{"compound": "low quartz (silica)", "system": "silicon-site aluminum complexed with oxygen-site nitrogen, charge 0, spin 1, about C1 symmetry, nucleus: Al with 3 O at 1.69 to 1.70 Å and 1 N at 1.93 Å, part of the defect, 1.93 Å from the atom with the most spin", "method": "DD-PBE0 on HSE06 geometries", "e²qQ/h of ²⁷Al [MHz]": 17.0, "net spin within the atom's Voronoi cell [electrons]": -0.003}
{"compound": "clean (100)-oriented TiN surface", "system": "WF6 adsorbed on a full inhibitor layer of aniline (bound by aniline → C6H6N* + ½ H2; 4.5 per nm²), 1.78 nm² cell", "method": "r2SCAN+rVV10", "d(F_mol···H_inh), shortest [Å]": 2.49, "vertical distance of the precursor's W above the undisturbed layer's highest heavy atom [Å]": 2.9, "adsorbate net charge from Bader analysis [e]": -0.40}
{"compound": "gaseous Ru(C11H16N)2", "system": "from the crystal with space group P21212, 2 formula units per primitive cell, hypothetical packing copied from the Fe analogue", "method": "rev-vdW-DF2", "permanent electric dipole moment (μ) [D]": 2.85, "average ruthenium–carbon bond length [Å]": 2.202}
{"compound": "free-standing θ-Al2O3(001) slab (C2/m) with 6 cation layers", "system": "indexed on a 11.8 × 2.9 × 5.6 Å cell, 2×1 cell, with 2 H2O taken up on each face per 34 Å² cell", "method": "one-shot HSE06 on r2SCAN+rVV10 orbitals and geometries", "remark": "this method missed its lab check; sensitive to the arrangement of H; the k-mesh can miss a band edge", "ionisation potential from the bulk valence band maximum averaged over the two faces [eV]": 7.79}
{"compound": "monoclinic hafnia", "space_group": "P21/c, no. 14", "system": "hafnium-site indium complexed with a missing oxygen atom, charge 0, spin 1/2, on the O site with 3 Hf at a mean 2.08 Å, about C1 symmetry, nucleus: Hf with 6 O at 2.03 to 2.16 Å, 3.86 Å from the atom with the most spin", "method": "HSE06", "remark": "this charge is never the stable one; the isotropic part lacks core polarization", "¹⁷⁷Hf principal hyperfine coupling constant (smallest in magnitude) [MHz]": 52.4, "¹⁷⁷Hf HFC principal value A_ii (second largest in magnitude) [MHz]": 54.5, "¹⁷⁷Hf HFC principal value A_ii (greatest in magnitude) [MHz]": 71.4}
{"compound": "Ti(OiPr)4 adsorbed on bare Ir(111)", "system": "coverage 0.63 per nm², intact", "method": "r2SCAN+rVV10", "substrate deformation energy E_def,sub [eV]": 0.28, "adsorbate preparation energy [eV]": 0.68, "interaction energy of the deformed adsorbate and surface [eV]": -3.64, "dispersion component of the adsorption energy from the nonlocal correlation functional [eV]": -1.51}
{"compound": "reaction CH2CO* + O* → CHCO* + OH* on the Pt(111) surface", "method": "RPBE//rev-vdW-DF2", "activation energy relative to the separately adsorbed reactants [eV]": 1.28}
{"compound": "interstitial hydrogen in amorphous gallium zinc oxide (Ga:Zn = 1:2)", "system": "charge -1, as a hydroxyl whose O is bonded to Ga at 1.89 Å, Ga at 2.05 Å, with the next O 1.65 Å from H", "method": "r²SCAN", "remark": "a learned potential made the glass; this method's wavenumbers just missed their lab check", "harmonic O-H stretching frequency [cm-1]": 2916, "O-H bond length [Å]": 1.007, "Bader charge of H [e]": 0.63}
{"compound": "N2* dissociation into 2 N* on the Co/Si-terminated CoSi(100) surface", "method": "rev-vdW-DF2", "transition-state N–N bond length for the bond being broken [Å]": 1.87, "magnitude of the imaginary frequency at the transition state in the rigid-slab approximation [cm-1]": 412, "net Bader charge on the adsorbate in the activated complex [e]": -2.54, "zero-point energy correction to the forward activation energy [eV]": -0.06}
{"compound": "hydrogen-doped In2O3 (Ia-3) with [H_O] = 1.9×10²¹ cm⁻³ (4.17% of that sublattice)", "system": "periodic array of neutral dopants, at the undoped r2SCAN lattice, no spin-orbit coupling", "method": "LAK on r2SCAN geometries", "remark": "not checked against measurements", "ratio of doped to pristine band group velocity at the Fermi level, with supercell folding corrected for": 0.83, "band-unfolding weight on the Fermi surface [%]": 82, "H contribution to the band at the Fermi level [%]": 1.0, "wavefunction weight of the undoped band on the replaced atom at k_F [%]": 1.9}
{"compound": "Sb on Ga's site in free-standing monolayer GaTe", "method": "HSE06", "remark": "a lower bound, as the guest's own compounds aren't counted; not checked against measurements", "E_f(q = 0), Ga-rich, μ_Sb = μ(solid Sb) [eV]": 1.98, "E_f(q = 0), Te-rich, μ_Sb = μ(solid Sb) [eV]": 1.05}
{"compound": "TaCl5 adsorbed on a free-standing hexagonal BN monolayer", "system": "coverage 0.74 per nm², intact", "method": "ωB97M-V//r2SCAN+rVV10", "remark": "not checked against measurements", "adsorption energy E_ads (negative = exothermic) [eV]": -0.57}
{"compound": "initially bare AlN(10-10), after replacing 1.1 N per nm² by 3 Br each", "system": "reaction N(surface) + 3/2 Br2(g) → 3 Br(surface) + 1/2 N2(g), 0.93 nm² cell", "method": "RPBE//r2SCAN+rVV10", "remark": "not checked against measurements", "avg. reaction energy, zero to current coverage [eV]": -4.54}
{"compound": "second transition state for Si–Sn bond cleavage in SiH2(OH)-SnH3 (SiGeSn cluster model) by HF in aqueous solution", "system": "3 further explicit waters, etchant at 1 mol/L, associative path; at this point: 2 H transfers", "method": "ωB97M-V/SMD//B3LYP-D4", "WBI of the Si–Sn bond to the leaving group": 0.91, "intrinsic atomic orbital partial charge on the central silicon atom [e]": 0.88, "IAO-derived partial atomic charge on the Sn being displaced [e]": 0.38}
{"compound": "CH4 on C-precovered Mo(321) (5.4 C/nm²)", "system": "1.11 nm² cell", "method": "RPBE//rev-vdW-DF2", "remark": "the same calculation in rev-vdW-DF2 missed its lab check on clean surfaces; the surface itself rearranges; the layer rearranges into a lower form than its reference; the layer has a lower arrangement that the search missed; it binds differently on the clean surface", "E_ads − E_ads(clean surface), positive if weaker [eV]": -0.15}
{"compound": "V_O near the a-HfO2/a-In3GaZn2O8 interface", "system": "3.9 Å into the amorphous In3GaZn2O8 from interface 2, at a site bonded to 4 In", "method": "HSE06", "remark": "one site in one model", "spin-only total magnetic moment of the supercell, charge state 0 [μB]": 0.00, "shortest In–In internuclear distance across the vacancy with defect charge q = 0 [Å]": 2.98}
{"compound": "amorphous InGaZnO4 with 6.9 OH/nm²", "system": "reaction O-[C3H9Si]* + Hf(NMe2)4 → O-Hf(NMe2)3* + [C3H9Si]NMe2 (Hf(NMe2)4 = tetrakis(dimethylamido)hafnium) at a full inhibitor layer of (dimethylamino)trimethylsilane (bound by SiMe3(NMe2) + H* → SiC3H9* + C2H7N; 3.4 per nm²), 1.16 nm² cell, gas at 10 Pa", "method": "transition-state theory on rev-vdW-DF2//r2SCAN+rVV10", "remark": "not checked against measurements; from a constrained structure, not a true saddle; one patch of a glass that a learned potential made; the slab has a lower form; with estimated vibrations", "log10 of the surface reaction rate constant relative to the adsorbed state, k in s⁻¹, T = 250 °C": -16.9}
{"compound": "In2IrLi", "space_group": "Fm-3m, no. 225", "method": "PBEsol", "remark": "not checked against measurements", "product of bulk resistivity and electron mean free path, ρ₀λ, for constant mean free path [×10⁻¹⁶ Ω m²]": 9.64}
{"compound": "gas-phase reaction AlEt3 → AlHEt2 + C2H4", "method": "PBE0-D3(BJ)", "imaginary frequency of the transition state (absolute value) [cm-1]": 614, "r‡(C···H), breaking [Å]": 1.760, "r‡(Al···C), breaking [Å]": 2.155, "internuclear distance of the partially formed Al-H bond in the activated complex [Å]": 1.671}
{"compound": "formation of solid TiSi2 from gaseous Ti(C6H6)2 and Si2H6 with release of 2 C6H6(g) and 3 H2(g)", "method": "ωB97M-V with measured sublimation enthalpies and rev-vdW-DF2's formation energy of the solid", "remark": "this method missed its lab check", "enthalpy of reaction at 298 K [eV]": -3.00}
{"compound": "Mg on the Al site at the 180° domain boundary on the (11-20) plane in wurtzite AlN", "system": "the armchair inversion boundary, charge -1, one defect per 107 Å² of wall, wall moving held flat", "method": "LDA on r2SCAN+rVV10 geometries", "remark": "not checked against measurements", "intrinsic domain-wall motion barrier (no defect) for the same wall area [eV]": 1.946}
{"compound": "[1-100]-tilt (11-21) symmetric grain boundary in hexagonal close-packed rhenium", "method": "RPBE", "remark": "not checked against measurements", "work of separation per unit area [J/m^2]": 6.21}
{"compound": "Pt2Si (diplatinum silicide)", "space_group": "I4/mmm, no. 139", "system": "0.2 at.% excess Pt", "method": "PBEsol + transition-state theory with r2SCAN vibrations", "remark": "the same calculation in r2SCAN missed its lab check on diffusion in compounds; a lower path may exist", "local Arrhenius slope −k_B ∂ln D/∂(1/T) at 300 °C for net-transport, non-tracer D of Si within the basal plane [eV]": 2.88, "log10 D of Si (D in cm²/s, net transport, not tracer) at 100 °C, perpendicular to the c axis": -41.8, "log10 D of Si (D in cm²/s, net transport, not tracer) at 300 °C, perpendicular to the c axis": -28.3, "log10 D of Si (D in cm²/s, net transport, not tracer) at 400 °C, perpendicular to the c axis": -24.5}
{"compound": "gaseous P(O)H", "system": "name: hydridooxophosphorus", "method": "ωB97M-V//ωB97X-D3(BJ)", "remark": "not checked against measurements", "vertical ionization energy [eV]": 10.35, "adiabatic ionization potential [eV]": 10.30, "vertical electron affinity (VEA) [eV]": 0.86, "adiabatic electron affinity (EA_a) [eV]": 1.00, "vertical electron detachment energy of the anion [eV]": 1.09}
{"compound": "gaseous Hf(nPr)4", "method": "PBE0-D3(BJ)", "Hf-C bond length (central atom to ligand) [Å]": 2.210, "q_IAO of the central Hf [e]": 1.48, "atoms-in-molecules (AIM) charge of the central Hf atom [e]": 2.26}
{"compound": "amorphous Si3N4 substrate covered with NH2 at 4.3 per nm² and NH at 4.3 per nm²", "system": "etch step (*N)2(*NH)Si(NH2) + HF(g) → (*N)2SiF(NH2)···*NH2 (HF adding across the Si-N back bond (to *NH), with a neighbouring group of the surface as the proton's relay), at the Si that starts bonded to N at 1.71, N at 1.71, N at 1.81 and N at 1.85 Å, 1.16 nm² cell", "method": "HSE06-D3(BJ)//r2SCAN+rVV10", "remark": "not checked against measurements; its edge-sharing tetrahedra may be unusually reactive; one patch of a glass that a learned potential made; one site of one small amorphous model; other bonds change too; the surface is metastable, as it has a lower form", "energy of the product state with respect to the non-interacting reactants [eV]": -2.75}
{"compound": "molecularly adsorbed H(acac) on Ru(0001)", "system": "Hacac: acetylacetone (enol)", "method": "r2SCAN+rVV10//rev-vdW-DF2", "remark": "the same calculation in rev-vdW-DF2 missed its lab check on binding energies", "G_ads (harmonic), 10 Pa, 200 °C [eV]": -0.69, "G_ads (harmonic), 10 Pa, 300 °C [eV]": -0.37, "G_ads (harmonic), 10 Pa, 400 °C [eV]": -0.06}
{"compound": "Co/1T-PtS2 monolayer with one upper-face S monovacancy (one Co atom, no substrate)", "system": "where it lands from above, in a periodic sheet of 47 atoms", "method": "HSE06+rVV10 on r2SCAN+rVV10 geometries", "highest occupied level relative to vacuum on the atom side [eV]": -6.58, "bottom empty electronic level, measured from the vacuum level on the side where the atom sits [eV]": -4.67}
{"compound": "Si(100)-(2×1), with one H on each dimer atom", "system": "band of the bend of CH bonded to two C and Ru (mixed with the skeletal bend at CH bonded to two C and Ru; the 6th highest in wavenumber of 6 such; 5 modes per cell) at the reacting site after the step Si-H* + RuCp2 → Si-Ru(C5H5)* + CpH, 1.2 nm² cell", "method": "r2SCAN+rVV10", "remark": "not checked against measurements; this method's intensities are noisy on Si and Ge, and weak ones by twofold or more; the product may have lower forms", "out-of-plane IR intensity per cell [km/mol]": 17}
{"compound": "a-In-Zn-O (cation ratio In:Zn = 1:1)", "system": "O atom (of a hydroxyl; neighbours Zn at 2.04 Å (which has 4 O), Zn at 2.12 Å (4 O), Zn at 2.21 Å (5 O); H at 0.972 Å; 0.97 Å from the defect) at interstitial H (charge -1; as a hydroxyl; nearest metals Zn at 2.4 Å, Zn at 2.6 Å, Zn at 2.7 Å, Zn at 2.7 Å and Zn at 2.9 Å)", "method": "HSE06 on r2SCAN geometries", "remark": "such values missed their lab check; a learned potential made the glass; it may ionize in a larger cell; metals trap two of the electrons, and in HSE06 such forms are almost never as stable as charge +1; includes a lasting rearrangement of the glass", "electric quadrupole coupling constant C_Q of the O-17 nucleus [MHz]": -5.93, "asymmetry parameter of the nuclear quadrupole interaction": 0.77}
{"compound": "solid Al(C7H19Si2)2(C5H11Si) (C7H19Si2 has SMILES C[Si](C)(C)[CH-][Si](C)(C)C, C5H11Si has SMILES [CH-]=C[Si](C)(C)C)", "system": "molecular crystal, space group P-1, 2 formula units per primitive cell", "method": "rev-vdW-DF2", "average aluminum–carbon bond length [Å]": 1.962, "shortest intermolecular carbon–hydrogen contact distance [Å]": 2.82, "shortest H···H contact between neighboring molecules [Å]": 2.27, "shortest intermolecular silicon–hydrogen contact distance [Å]": 3.45}
{"compound": "Ag (silver)", "space_group": "Fm-3m, no. 225", "system": "freestanding 0.41-nm-thick (100)-oriented thin film, 2 atomic layers, 300 K, current along [001]", "method": "PBEsol on rescaled r2SCAN geometries", "remark": "not checked against measurements", "width-normalized ballistic conductance [G₀/nm]": 5.40, "Sharvin conductance per unit cross section G_Sh/A [×10¹⁵ S/m²]": 1.03, "ratio of ballistic conductance per cross-sectional area to that of the bulk": 1.19, "bulk-normalized conductivity (CRTA, same τ as bulk)": 1.10}